Calculations on a (111)-oriented surface of tetragonal calcium orthosilicate (Ca2SiO4) in P-42m with r2SCAN yield a surface energy γ of 0.79 J/m². Calculations on the (321) surface of Co7B in Im-3m with r2SCAN (remark: perhaps lowered by a distortion) yield a surface energy γ of 2.15 J/m². Calculations on the (110) surface of Sc3Ni8Zn3Al2 in Pm-3m (no spin) with r2SCAN yield a surface energy γ of 1.56 J/m². Calculations on tetragonal BeCuO2(102) surface in P42/mmc with r2SCAN yield a surface energy γ of 1.32 J/m². Calculations on the (112) surface of Co3B in Cmcm with r2SCAN yield a surface energy γ of 2.57 J/m². Calculations on tetragonal Mn2Li2Na2P2S(103) surface in I4mm with r2SCAN yield a surface energy γ of 0.63 J/m². With r2SCAN, we obtain for monoclinic MnCuS4(100) surface in P21/c a surface energy γ of 0.39 J/m². Calculations on orthorhombic TcRePb2O6(101) surface in Imma with r2SCAN yield a surface energy γ of 0.82 J/m².